Computed values

Compound & Space group & Case & Method & Result \\
\hline
orthorhombic perovskite lanthanum scandium oxide & - & substitutional Ti on the Sc site, 25% Ti substitution & r²SCAN & net spin magnetisation per cell 1 Bohr magnetons; highest spin moment of any atom 0.754 Bohr magnetons \\
α-elemental tin & No. 227 & (111) surface plane, 3.8 Å layer with hydrogen surface passivation & r2SCAN+rVV10 & electron affinity (EA) 4.2 eV \\
GeSiO4 & Cmmm & (010) surface, 15.3 Å film & GGA-PBEsol & electron affinity (EA) 5.4 eV \\
Sb4SeTe5 & C2/m & (010) surface, 8.5 Å film & MS2 & electron affinity (EA) 4.2 eV \\